- tetragonal ordered Sn0.375Ge0.625 [P-4m2]: r²SCAN softest optical mode frequency at q = 0 (negative if unstable) 52.47 1/cm